Computed values

| crystal | symmetry | system | functional | remark | result |
|---|---|---|---|---|---|
| Co2 Ga1 Ge2 | P-3m1 | neutral Co vacancy (V_Co), 30-atom cell | DFT (r2SCAN) | - | density of states within about 0.4 eV of the Fermi level 0.367 states/eV per atom |
| ZrGeO4 | C2/c | Ta substituting for Zr, 1 in 4 | DFT-PBEsol | doubtful: it relaxed to a cell whose proportions differ from the given one's by over 8% | net spin moment of the cell 0.988 μB; largest spin moment on one atom 0.611 μB |
| Ac2 Br1 Cl1 O2 | P4mm | - | hybrid DFT (HSE06) | doubtful: it includes the strain energy of another functional's geometry | energy of mixing from AcOBr and AcOCl in the P4/nmm structure 4.782 meV/atom |
| Be3 C4 Mg1 N8 | I222 | - | DFT (r2SCAN) | doubtful | hole mass (harmonic mean over directions) 0.959 m_e |
| Cu1 Ir1 Sc2 | Fm-3m | neutral Cu vacancy (V_Cu), 32-atom cell | HISS | - | density of states within about 0.4 eV of the Fermi level 0.452 states/eV per atom |
| HfTiSi | Pnma | - | DFT-PBEsol | - | density of states within about 0.4 eV of the Fermi level 0.948 states/eV per atom; shear modulus (Hill average) 74.12 GPa; Young's modulus (Hill average) 190.8 GPa; Poisson's ratio (Hill average) 0.287; longitudinal speed of sound in a polycrystal 5.446 km/s; transverse speed of sound in a polycrystal 2.975 km/s |
| Ba2 P2 Sc1 | C2/c | neutral Ba vacancy (V_Ba), 30-atom cell | BLYP | - | density of states within about 0.4 eV of the Fermi level 0.603 states/eV per atom |
| Ba1 Ca2 O1 Sb2 Sr1 | Imm2 | - | DFT-PBEsol | - | volume 28.9 Å³ per atom |
| Ag1 Au2 In2 Sn1 | P-4m2 | Ni at the Au position (Ni_Au), 1 in 8 | DFT-PBEsol | - | density of states within about 0.4 eV of the Fermi level 0.374 states/eV per atom |
| Al5 Ir6 Zr1 | Cmmm | (0 1 0) surface, 18.8 Å film | SCAN+rVV10 | - | work function 5.24 eV |
| Na3Ba3AsSb2 | P-62m | - | DFT (r2SCAN) | - | mean electron mass 0.27 electron masses |
| Cd1 Pd5 | C2/m | - | SevenNet-0 (machine-learned potential) | - | shear modulus (Hill average) 28.04 GPa; Young's modulus (Hill average) 78.96 GPa; Poisson's ratio (Hill average) 0.408; longitudinal speed of sound in a polycrystal 4.041 km/s; transverse speed of sound in a polycrystal 1.593 km/s; elastic Debye temperature 212.7 K |
| Hg1 Mg1 Se2 | I-42d | - | hybrid DFT (HSE06) | - | volume 27.8 Å³ per atom |
| Au1 Bi1 O1 Se1 | P21 | Te at the Se position (Te_Se) (site 1 of 2), 1 in 8 | AM05 | doubtful: it includes the strain energy of another functional's geometry | substitution energy 0.33 eV |
| Fe3 Ir1 | - | film with its surfaces parallel to the (100) planes, about 8 Å thick ({0001} on the underlying hexagonal axes) | DFT (r2SCAN) | - | density of states within about 0.2 eV of the Fermi level 1.225 states/eV per atom; spin polarisation near the Fermi level -41.36 %; largest spin moment on one atom 2.967 μB |
| In3GaAl4Sb3As5 | Pm | - | hybrid DFT (HSE06) | - | volume 27.2 Å³ per atom |
| Ru2 Ta1 | I41/amd | (0 0 1) surface, 18.0 Å film | r2SCAN+SOC | - | work function 4.91 eV |
| Au3 Bi1 Mg2 | P4/mmm | (1 1 0) surface, 4.7 Å film | r2SCAN+SOC | doubtful | work function 3.97 eV |
| orthorhombic CuGeO3 | Pmma | P substituting for O (3-fold site), 1 in 24 | rVV10 | not the ground state; doubtful | substitution energy 3.32 eV |
| Ti2Ni-type Hf2Pt | - | Ti at the Hf position (Ti_Hf) (14-fold site), 1 in 16 | DFT (r2SCAN) | - | substitution energy 0.23 eV |
| Zr5S2 | C2/c | - | DFT-PBEsol | - | density of states within about 0.4 eV of the Fermi level 0.729 states/eV per atom; shear modulus (Hill average) 42.96 GPa; Young's modulus (Hill average) 116.3 GPa; Poisson's ratio (Hill average) 0.353; longitudinal speed of sound in a polycrystal 5.392 km/s; transverse speed of sound in a polycrystal 2.567 km/s |
| Mg5MnS6 | C2/m | neutral F interstitial, 36-atom cell, from the pure elements | DFT (LDA) | doubtful: it includes the strain energy of another functional's geometry | defect formation energy -1.99 eV |
| Ba3 S1 Se2 | P-3m1 | neutral S-on-Se antisite defect (S_Se), 24-atom cell | CAM-B3LYP | - | calculated widest gap near the Fermi level 5.817 eV; calculated gap between filled and empty levels 5.817 eV |
| B2 LuCd | - | (1 1 0) surface, 7.7 Å film | r2SCAN+SOC | - | work function 3.96 eV |
| C4 Ti2 V1 W1 | C2/m | (0 1 0) surface, 4.5 Å film | DFT (r2SCAN) | - | work function 4.27 eV |
| Al3 Au4 Ge1 Sr2 | P-4m2 | As at the Ge position (As_Ge), 1 in 4 | DFT (r2SCAN) | - | lattice constant a 4.520 Å; lattice constant c 10.46 Å; mean distance from the doped site to its 4 nearest neighbours 2.723 Å; change in volume per atom 0.358 % |
| Ag1 Cu1 O1 Te1 | P4/nmm | (1 0 0) surface, 5.6 Å film | DFT (r2SCAN) | - | work function 5.04 eV |
| GdMnO3 | Pnma | (100) surface, 11.1 Å film | DFT (r2SCAN) | not the ground state | largest spin moment on one atom 6.942 μB |
| γ′-Ni3Al | Pm-3m | Nb substituting for Al, 1 in 8 | r2SCAN+rVV10 | doubtful | net spin moment of the cell 5.266 μB |
| F6 Fe1 La1 | Fm-3m | (0 0 1) surface, 12.8 Å film | EV93 | - | calculated band gap 0.00 eV |
| Cu4 La3 O2 P4 | I4/mmm | (1 0 1) surface, 11.8 Å film | DFT (r2SCAN) | - | surface energy 1.06 J/m² |
| Ga1 Hf2 N1 | R3m | neutral Ga-on-Hf antisite defect (Ga_Hf) (site 1 of 2), 28-atom cell | DFT-PBEsol | - | density of states within about 0.4 eV of the Fermi level 0.343 states/eV per atom |